According to r2SCAN, the Ti-P pair (Ti on Cu's site and P on Cu's site) in Cu [Fm-3m] (108-site supercell, 3.57 Å apart, on lattice sites 3.57 Å apart, sharing 4 host neighbours) has a change in relaxation volume upon pair formation of 0.2 Å^3, a greatest distance moved by a host atom of 0.05 Å, a net Bader charge of titanium of 1.38 e, a shortest titanium-copper distance of 2.56 Å, a Ti off-site displacement of 0.02 Å and a net Bader charge of phosphorus of -0.56 e.